Formula & Space group & System & Theory & Remark & Result \\
\hline
bixbyite In2O3 & Ia-3 & In vacancy & PBE0 & v_In(+2) can rearrange into a lower defect; the host may rearrange around v_In(+2); the host may rearrange around v_In(+1) & transition level above valence band (+2/+1) 0.95 eV \\
La2Ti2SiO9 & C2/m & (100) surface, ending in O over La, from the bulk band edges & DFT (r2SCAN) & - & electron affinity 3.4 eV \\
MoMgBa$_2$O$_6$ & Fm-3m & niobium-on-molybdenum substitution & r2SCAN with HSE06 band edges & further charges may be stable & transition level above valence band (0/-1) 0.87 eV; transition level below conduction band (0/-1) 2.59 eV \\
Fe(SCN)2 & C2/m & - & r2SCAN+rVV10 & - & exfoliation energy 14.6 meV/Å²; exfoliation energy 41 meV/atom; layer ionisation energy 5.21 eV; layer electron affinity 4.40 eV \\
Ti$_2$ScN$_3$ & Immm & Al in dilute solid solution & DFT (r2SCAN) & it replaces Sc; with a chemical potential of -3.35 eV for the replaced atom & heat of solution from its element -1.20 eV \\
Al$_3$CuLa & I4mm & (101) surface plane, outermost layer a half layer of La, subsurface Al and Cu & DFT (r2SCAN) & - & work function 3.1 eV \\
β-Ge3N4 & P63/m & Cr on Ge's site & r2SCAN with HSE06 band edges & - & zero phonon line (electron capture at charge +1) 2.45 eV; relaxation energy (electron capture at charge +1) 0.55 eV; mean phonon energy (electron capture at charge +1) 96 meV; lower bound on the Huang Rhys factor (electron capture at charge +1) 5.7; classical barrier to nonradiative capture (electron capture at charge +1) 1.64 eV; emission peak if radiative (electron capture at charge +1) 1.90 eV \\
Rb3Tm2Cu4Br13 & Pn-3 & (100) surface, ending in Br (out of Rb3Br5) over 2 Cu, from the bulk band edges & r2SCAN+rVV10 & 4f levels left out & ionization energy 5.7 eV \\